Ta5MoIr6 (Cm), middle pair; HSE12+SOC; near-Fermi-level density of states (DOS, window half-width ≈ 0.4 eV) 0.496 states/eV per atom
NaLa2FeO6 (R-3, No. 148), manganese atom occupying an iron lattice site (Mn_{Fe}), 1 in 4; DD-RSH-CAM (remark: doubtful); computed largest energy gap near the Fermi level 1.802 eV